{"formula": "Sc2GaN3", "sg": "P-3m1", "case": "neutral Li interstitial, under -0.5% of biaxial strain in the (0001) plane ({111} on the underlying cubic axes), 24-atom cell, from the pure elements", "xc": "MACE-MPA-0+D3(BJ) (machine-learned potential)", "E_form [eV]": 2.2}
{"formula": "ScInGa3AlN6", "sg": "Cm", "xc": "LDA", "me* [m_0]": 0.21}
{"formula": "FeCo2Ni5", "sg": "Pm", "xc": "PBEsol", "heat of formation [eV/atom]": 0.0}
{"formula": "In5P4As", "sg": "R3m", "xc": "SevenNet-0 (machine-learned potential)", "C44 [GPa]": 25.31, "ν_VRH": 0.286, "empirically predicted hardness HV [GPa]": 4.212}
{"formula": "Li3Zr2Ir3B", "sg": "R3m", "case": "C(B), 1 out of 4", "xc": "PET-MAD-S 1.6 (machine-learned potential)", "substitution energy E_sub [eV]": 1.0}
{"formula": "η2-AlCu", "sg": "C2/m", "case": "(100) surface plane, 18.7 Å thick film", "xc": "PBEsol", "vacuum work function [eV]": 4.0}
{"formula": "ordered Sn0.5Ge0.5O2", "sg": "I41md", "xc": "SevenNet-l3i5 (machine-learned potential)", "heat of formation [eV/atom]": -1.6}
{"formula": "cubic BaTiO3", "sg": "Pm-3m", "xc": "PBE", "a [Å]": 4.033, "mass density [g/cm3]": 5.902, "mean NN distance [Å]": 2.184, "average distance between Ba and its 12 nearest neighbours [Å]": 2.852, "experiment": "a = 4.012 Å (cubic perovskite, above 200 C), density = 6.02 g/cm³ (cubic)"}